Formula, Symmetry, System, Functional, Remark, Result
corundum-type gallium sesquioxide, -, "vacancy on the Ga sublattice, charge state -3, free-carrier scattering neglected, defect concentration 1 × 10²⁰ cm⁻³, directionally averaged", HSE06 (partly with r²SCAN force constants) + T-matrix and Boltzmann transport, the same calculation in r2SCAN missed its lab check on dopants that give free carriers; the defect's scattering is probably a little low; the change in the bonds probably reaches beyond the atoms calculated; a lower structure may have been missed; this charge state may not be the stable one, phonon thermal conductivity degradation (T = 300 K) 20 %; thermal resistivity increment ΔW (300 K) 17 m K/kW
silicon(IV) oxide (SiO2), P3121, "α-quartz, uniaxial compression along [10-10], all other stress components relaxed", PBEsol, -, compressive true stress σ_true at 0.8% compressive strain 0.56 GPa; compressive true stress σ_true at 2% compressive strain 1.40 GPa; compressive true stress σ_true at 4% compressive strain 2.91 GPa; compressive true stress σ_true at 6% compressive strain 4.58 GPa; compressive true stress σ_true at 8% compressive strain 6.39 GPa; compressive true stress σ_true at 10% compressive strain 8.37 GPa